When the initial uptake of MoF6 with no inhibitor on bare Mo(110) versus GaN(0001), with OH on three in four of the top Ga atoms and H₂O on the rest (precursor pressure at the surface 10 Pa) is calculated with transition-state theory on optB88-vdW//r2SCAN+rVV10 (no better than guessing on published processes) (remark: r2SCAN+rVV10 missed its lab check on sticking probabilities; first steps on ideal surfaces, not a film's selectivity; the slab has a lower form; this approach missed its lab check on selectivity; uptake on GaN may be too high; uptake on Mo(110) may be too high), the log10 of the uptake rate ratio of Mo(110) to GaN at 250 °C is 0.0, the log10 of the uptake rate ratio of Mo(110) to GaN at 400 °C is 0.0 and the log10 of the uptake rate ratio of Mo(110) to GaN at 550 °C is 0.1.